Simulation summary

DFT-LDA predicts that a 2D form of SbBr3 (space group R-3) (3 layers) has an electron affinity of 4.36 eV.

HSEsol predicts that a (110) thin film of ordered Sc0.5In0.5N (about 9 Å thick ({100} on the underlying cubic axes), with Y for the outermost Sc) has an electron affinity of 3.09 eV.

HSE06@PBE predicts that the (010) surface of Ga5AlP6 (space group Cm) (17.3 Å film) has an electron affinity of 4.11 eV.

HSE06@PBE predicts that a 2D form of 1T-HfSe2 (space group P-3m1) (2 layers) has an electron affinity of 4.69 eV.